First-principles data

the Boltzmann equation for a metal (on r2SCAN's electron-phonon coupling, with PBEsol's spin-orbit correction) run on Sc6Sb5Te [P4/mmm], spin-orbit: if heavy finished: resistivity due to phonon scattering at room temperature, calculated with the r2SCAN functional and any correction for spin-orbit interaction = 27.19 micro-ohm cm, ρ_ph(300 K) along the most conductive axis = 27.09 micro-ohm cm, resistivity anisotropy ρ_max/ρ_min = 1.01, electronic mean free path ℓ at room temperature from r²SCAN, with any spin–orbit coupling correction included = 14.0 nm, electron Drude lifetime τ_D at room temperature from r2SCAN, with spin–orbit correction if any = 22.6 fs, electrical resistivity of a square nanowire 8 nm wide at room temperature (r2SCAN, with any SOC correction) = 53.8 micro-ohm cm